First-principles data

AM05 predicts that rhombohedral NiCu2In4 (space group R-3m) has a density of states within about 0.2 eV of the Fermi energy of 0.426 states/eV per atom.

r²SCAN predicts that MoFeIr2 (space group I-4m2) has a density of states within about 0.2 eV of the Fermi energy of 0.837 states/eV per atom and a Fermi-surface average of vF of 3.953 10⁵ m/s.

r2SCAN+rVV10 predicts that orthorhombic NbTaV (space group Imma) has a density of states within about 0.2 eV of the Fermi energy of 1.237 states/eV per atom.

LDA predicts that monoclinic Sc2MoAl2Ga (space group C2/m) has a density of states within about 0.2 eV of the Fermi energy of 0.757 states/eV per atom.

r2SCAN+D3(BJ) gives AgTeF6 (space group Fm-3m) a density of states within about 0.2 eV of the Fermi energy of 0.180 states/eV per atom.

r2SCAN+rVV10 predicts that orthorhombic VH (space group Cccm) (lattice fixed to that of TaH) has a density of states within about 0.2 eV of the Fermi energy of 0.414 states/eV per atom and a Fermi-surface average of vF of 3.467 10⁵ m/s.

HSE12 gives Ti2Cr (space group Cmcm) (at 8 GPa) a density of states within about 0.2 eV of the Fermi energy of 0.721 states/eV per atom.

LDA predicts that SrAlSi2 (space group P-3m1) (on the lattice of LaAlSi2) (remark: doubtful) has a density of states within about 0.2 eV of the Fermi energy of 0.260 states/eV per atom.

HSE06 gives BaPd2Sn (space group R-3m) (on the lattice of BaRh2Sn) a density of states within about 0.2 eV of the Fermi energy of 0.524 states/eV per atom and a Fermi-surface average of vF of 6.441 10⁵ m/s.

r²SCAN predicts that tetragonal CuAgIn4 (space group P4/mmm) has a density of states within about 0.2 eV of the Fermi energy of 0.339 states/eV per atom.

optB88-vdW predicts that hexagonal TiSe2 (space group P63mc) (biaxially strained by -1.6% in the (0001) plane) has a density of states within about 0.2 eV of the Fermi energy of 0.327 states/eV per atom, a strain-induced change in total energy of 5.112 meV atom⁻¹ and a direction-averaged in-plane stress σip (positive for tension) of -2.103 GPa.

vdW-DF gives tetragonal AuO (space group P42/mmc) a density of states within about 0.2 eV of the Fermi energy of 0.393 states/eV per atom and a Fermi-surface average of vF of 3.957 10⁵ m/s.